According to r2SCAN, MgSiAs2 (magnesium silicon arsenide) in No. 4 has a mean atomic volume of 23 Å³/atom.